PBEsol on HSE06 geometries run on 2H-AlN, complex formed by a carbon dopant on a nitrogen site and a titanium dopant on an aluminum site, charge +1, spin 1/2, about C3v symmetry, nucleus: Al with 4 N at 1.89 to 1.90 Å, 4.32 Å from the atom with the most spin, mean of 6 alike (remark: the isotropic part lacks core polarization) finished: isotropic ²⁷Al HFCC = -0.48 MHz, ²⁷Al anisotropic hyperfine constant b (A∥ = a + 2b) = 0.68 MHz
PBEsol on HSE06 geometries run on corundum (Al2O3), complex formed by a magnesium dopant on an aluminum site and a nitrogen dopant on an oxygen site, charge -1, spin 1/2, about C1 symmetry, nucleus: Al with 1 N at 1.86 Å and 5 O at 1.86 to 2.01 Å, 1.86 Å from the atom with the most spin (remark: the isotropic part lacks core polarization) finished: isotropic ²⁷Al HFCC = -31.2 MHz, ²⁷Al anisotropic hyperfine constant b (A∥ = a + 2b) = 0.72 MHz